## TaNbPd4 [Cmmm], -2% biaxial strain in the (001) plane
HSEsol results
density of electronic states g(E) within roughly 0.2 eV on either side of the Fermi level: 0.337 states/eV per atom
E(ε) − E(0): 20.47 meV/atom
average in-plane stress (tensile positive): -11.10 GPa

## stibnite antimony trisulfide [Pnma], -1.5% (100) biaxial strain
r2SCAN+D3(BJ) results
hole eff. mass (directional harmonic avg.): 0.784 m0
E(ε) − E(0): 3.237 meV/atom
average in-plane stress (tensile positive): -1.393 GPa

## tetragonal Mn3CoFe6Ni6 [I4mm]
PBEsol+DMFT results
long-time d-shell moment in the paramagnet (maximum over sites): 3.073 Bohr magnetons
maximum short-time (τ = 0) d-shell moment: 3.359 Bohr magnetons

## rhombohedral SnBiTe3 [R-3]
r2SCAN+D3(BJ) results
E_f: -0.2 eV per atom

## orthorhombic Mn2IrCo2PdAl2 [Imma]
r2SCAN results
density of electronic states g(E) within roughly 0.4 eV on either side of the Fermi level: 0.382 states/eV per atom
DOS spin polarization near EF: 24.41 %
maximum atom-resolved spin moment: 3.531 Bohr magnetons

## Pd2Sn3Pb [Pn-3m]
PBEsol results
lowest zone-centre optic mode frequency (negative when imaginary): 54.86 cm⁻¹

## orthorhombic LaPdPtGe2 [F222], ordered, space group I-4m2
PBEsol+DMFT results
long-time d-shell moment in the paramagnet (maximum over sites): 0.007 Bohr magnetons
maximum short-time (τ = 0) d-shell moment: 0.740 Bohr magnetons
quasiparticle mass renormalization: 1.007

## rhombohedral Zn7S5SeTe [R3m]
HSE06 results
calculated band gap Eg: 1.2 eV